Computed values

According to DFT (PBE), a sheet of Hf3S5Te (+1.5% biaxial strain in its plane) has an electron affinity χ of 4.89 eV.

At the DFT-LDA level, an ultrathin sheet of SnSe (tin(II) selenide) (remark: doubtful) shows an electron affinity χ of 4.08 eV.

According to PBEsol+U, an ultrathin sheet of MnBr2 (manganese dibromide) (at the lattice parameters of MnCl2) has an electron affinity χ of 3.31 eV.

At the hybrid DFT (HSE06) level, a sheet of ScSbSeTe2 (+4% biaxial strain in its plane) (remark: doubtful) shows an electron affinity χ of 4.47 eV.

At the DFT (PBE) level, an ultrathin sheet of Hf2S3Se shows an electron affinity χ of 5.15 eV.

According to DFT (PBEsol), an ultrathin sheet of Sb4Se5S (uniaxial strain of +1.6% in the sheet plane, transverse to the shortest primitive vector, no Poisson relaxation) has an electron affinity χ of 4.77 eV.

According to hybrid DFT (HSE06), an ultrathin sheet of CdI2 (cadmium(II) iodide) (biaxial strain ε∥ = +1.6%) has an electron affinity χ of 3.49 eV.

At the DFT (PBE) level, an ultrathin sheet of PbO (lead monoxide) shows an electron affinity χ of 2.02 eV.

At the DFT (PBE) level, a sheet of PbSnS2 (remark: doubtful) shows an electron affinity χ of 3.31 eV.

At the rev-vdW-DF2 level, an ultrathin sheet of SnGeS2 shows an electron affinity χ of 4.01 eV.

According to hybrid DFT (HSE06), a sheet of Pb2SSe (remark: doubtful) has an electron affinity χ of 2.77 eV.

At the HSE06@PBE level, an ultrathin sheet of MoW3Se6Te2 (uniaxial strain of +2% in the sheet plane, transverse to the shortest primitive vector) (remark: doubtful) shows an electron affinity χ of 3.12 eV.